At the v2-sregTM level, Rh₃CoO₈ (R3̄m) shows a net magnetic moment of 0.14 μB/atom.